Simulation summary

| compound | case | functional | remark | result |
|---|---|---|---|---|
| a-Al2O3 on a-SiO2 | O vacancy with added 2 H (charge 0; 2.2 Å into the amorphous Al2O3 from the interface; nearest its centre are H at 1.2 Å, Al at 1.7 Å and O at 1.8 Å) in a stack | PBEsol on HSE06 geometries | atoms' shifts narrowly missed their lab check; one small model of the interface | defect-induced initial-state O 1s core-level shift for one atom 4.5 Å from the defect center -0.07 eV |
| SiO2/4H-SiC(1-100) interface | O vacancy (charge 0; 5.4 Å into the amorphous SiO2 from the interface; nearest its centre are Si at 1.4 Å, Si at 1.4 Å and O at 2.1 Å) in a stack | PBEsol on HSE06 geometries | atoms' shifts narrowly missed their lab check; one small model of the interface | defect-induced initial-state O 1s core-level shift for one atom 2.7 Å from the defect center -0.08 eV; defect-induced initial-state O 1s core-level shift for one atom 2.9 Å from the defect center 0.09 eV; defect-induced initial-state Si 2p core-level shift for one atom 3.0 Å from the defect center 0.05 eV; defect-induced initial-state Si 2p core-level shift for one atom 3.1 Å from the defect center 0.00 eV; defect-induced initial-state O 1s core-level shift for one atom 3.1 Å from the defect center 0.08 eV; defect-induced initial-state O 1s core-level shift for one atom 3.4 Å from the defect center 0.03 eV |